DFT results

| Compound | Symmetry | Functional | Remark | Result | observed |
|---|---|---|---|---|---|
| Na3LiSe2 | P-4m2 | MACE-MPA-0 (machine-learned potential) | - | Hill shear modulus 14.72 GPa; E_Hill 37.35 GPa; elastic constant C11 47.32 GPa; elastic constant C12 17.56 GPa; elastic constant C13 15.72 GPa; elastic constant C33 49.80 GPa | - |
| KNa₂SbO₄ | I4̄2m, no. 121 | SevenNet-0+D3(BJ) (machine-learned potential) | - | Hill shear modulus 15.91 GPa; E_Hill 41.63 GPa; elastic constant C11 88.57 GPa; elastic constant C12 23.83 GPa; elastic constant C13 27.47 GPa; elastic constant C33 32.25 GPa | - |
| NbTaW | Imma, no. 74 | MACE-MPA-0 (machine-learned potential) | - | Hill shear modulus 63.66 GPa; E_Hill 174.2 GPa; VRH Poisson's ratio 0.368; aggregate compressional wave velocity V_P 4.664 km/s; polycrystalline transverse sound velocity 2.131 km/s; θ_D^el 272.5 K | NbTaW (bcc, Im-3m): Young's modulus 316.7 GPa (film, nanoindentation) |
| ZrCu₄Al | F4̄3m, no. 216 | PET-MAD-S 1.6 (machine-learned potential) | - | Hill shear modulus 52.54 GPa; E_Hill 138.4 GPa; elastic constant C11 164.4 GPa; elastic constant C12 107.1 GPa; elastic constant C44 78.85 GPa; VRH Poisson's ratio 0.317 | - |
| BaSrCrTaO₆ | F4̄3m, no. 216 | DFT (PBEsol) | not the ground state | Hill shear modulus 109.9 GPa; E_Hill 273.9 GPa; Γ-point frequency of the computational cell's topmost phonon branch 809.9 1/cm; largest atomic spin magnetic moment 2.395 Bohr magnetons; alloy formation enthalpy from the I4/m parent compounds Sr₂CrTaO₆ and Ba₂CrTaO₆ 6.936 meV/atom; VRH Poisson's ratio 0.246 | - |
| Ba₂LaFeO₆ | Fm3̄m, no. 225 | LC-ωPBE | not the ground state | Hill shear modulus 64.14 GPa; E_Hill 167.8 GPa; elastic constant C11 275.4 GPa; elastic constant C12 81.27 GPa; elastic constant C44 48.31 GPa; largest atomic spin magnetic moment 2.667 Bohr magnetons | - |
| IrRh7 | Fm-3m | PET-MAD-S 1.6 (machine-learned potential) | - | Hill shear modulus 156.3 GPa; E_Hill 388.7 GPa; elastic constant C11 411.4 GPa; elastic constant C12 172.6 GPa; elastic constant C44 187.2 GPa; VRH Poisson's ratio 0.243 | - |
| CsNaZnO₂ | C2/c, no. 15 | SevenNet-0 (machine-learned potential) | - | Hill shear modulus 20.23 GPa; E_Hill 53.45 GPa; VRH Poisson's ratio 0.321; aggregate compressional wave velocity V_P 3.982 km/s; polycrystalline transverse sound velocity 2.045 km/s; θ_D^el 263.2 K | - |
| Ti3Mo3IrAl | R3 | PET-MAD-S 1.6 (machine-learned potential) | - | Hill shear modulus 85.32 GPa; E_Hill 220.8 GPa; elastic constant C11 287.9 GPa; elastic constant C12 116.0 GPa; elastic constant C13 133.2 GPa; elastic constant C33 267.5 GPa | - |
| ZrAuPb | P6̄m2, no. 187 | DFT (PBEsol) | - | Hill shear modulus 33.58 GPa; E_Hill 91.18 GPa; elastic constant C11 168.8 GPa; elastic constant C12 120.5 GPa; elastic constant C13 71.84 GPa; elastic constant C33 126.4 GPa | - |
| Mg₂SSe | R3̄m, no. 166 | r2SCAN meta-GGA | - | Hill shear modulus 51.70 GPa; E_Hill 125.6 GPa; elastic constant C11 143.7 GPa; elastic constant C12 39.64 GPa; elastic constant C13 37.16 GPa | - |
| HgZn₃Se₃Te | Pmm2, no. 25 | Stillinger-Weber (force field) | - | Hill shear modulus 26.88 GPa; E_Hill 71.05 GPa; VRH Poisson's ratio 0.321; aggregate compressional wave velocity V_P 4.060 km/s; polycrystalline transverse sound velocity 2.083 km/s; θ_D^el 236.0 K | - |